DFT results

At the r2SCAN+rVV10 level, the etch step (*Ge)SiH(OH)2 + H2O(g) → *GeH + SiH(OH)3(g) (H2O breaking the last Si-Ge back bond) on Ge(111), with one H on each top Ge atom (1.25 nm² cell) shows a Si-O distance at the transition state (a bond that the reaction forms) of 1.85 Å, a Ge-H distance at the transition state (a bond that the reaction forms) of 2.49 Å, a O-H distance at the transition state (a bond that the reaction breaks) of 0.99 Å and a Si-Ge distance at the transition state (a bond that the reaction breaks) of 3.02 Å.